Simulation summary

crystal; space group; functional; remark; polycrystalline shear wave velocity [km s⁻¹]; θD from the mean sound velocity [K]
YTiNO2; I212121; DFT (PBEsol); -; 4.316; 638.5
ZrRhPdAu; Pmmm; DFT (PBEsol); -; 2.722; 359.7
CaInPd2; P4/mmm; PET-OMAD-S (machine-learned potential); -; 1.753; 223.0
Fe2Rh4SnPb; Cmmm; PET-OMat-S (machine-learned potential); -; 2.228; 297.7
BaCaW2O8; I-4; DFT (PBEsol); -; 2.040; 278.4
SrCa3Bi6; C2; MACE-MPA-0 (machine-learned potential); -; 1.407; 144.2
Na2AcScSe4; P2/m; DFT (PBEsol); -; 2.139; 238.0
Cs2Li3I5; C2/m; DFT (PBEsol); -; 1.216; 120.9
Rb2AuCuSe2; C2/m; DFT (LDA); -; 1.131; 120.7
YSc5N4; C2/m; PET-OMat-S (machine-learned potential); -; 4.063; 544.5
Sc2In3AlN6; Cmmm; DFT (PBEsol); -; 4.263; 624.3
Na2Au2Ba2Te3Se; P1; DFT (PBEsol); -; 1.198; 124.9
CoNi5; P-6m2; DFT (PBEsol); -; 3.210; 489.9
Hg2MnZnS2Se2; Cm; PET-OMat-S (machine-learned potential); not the ground state; 1.639; 186.5
CaIrMnSi2; I-4m2; DFT (PBEsol); -; 3.255; 426.9
W3SiGe5; C2; DFT (PBEsol); -; 3.084; 416.9
CsRbK2Au2P2; Pm; PET-OMat-S (machine-learned potential); -; 1.092; 114.6
GeSn2SiO8; Cmm2; DFT (r2SCAN); -; 4.535; 691.3
Na2ZnSnSe3S; Cm; PET-OMat-S (machine-learned potential); -; 1.395; 153.7
In4GaAlP6; P3m1; DFT (PBEsol); -; 2.857; 330.6
K3RbAg2Bi2; Pm; DFT (PBEsol); -; 1.293; 130.6
LaAuOS; Cmme; DFT (PBEsol); -; 2.002; 251.1
Mg4GeSe5; I4/m; HISS; -; 3.157; 378.3
In4AlN4As; Imm2; DFT (PBEsol); -; 2.644; 346.8
Sb2GeO5; Cmc21; DFT (PBEsol); -; 2.369; 325.4
Cd2Hg4Te3SSe2; P1; PET-OMAD-S (machine-learned potential); -; 1.343; 143.9
GaPSSe3; P1; DFT (PBEsol); -; 1.880; 213.1
TaNbWC2; P2/m; PET-MAD-S 1.6 (machine-learned potential); -; 3.244; 465.3
HgTl2PbBr4; C2/m; DFT (PBEsol); -; 0.997; 104.3
Pb2BiInS5; Cmc21; DFT (PBEsol); -; 1.700; 195.9
Cu4Zn2Sn2SeS7; Pm; DFT (PBEsol); -; 2.488; 307.0
In5P3As2; I-4m2; DFT (r2SCAN); -; 2.522; 279.6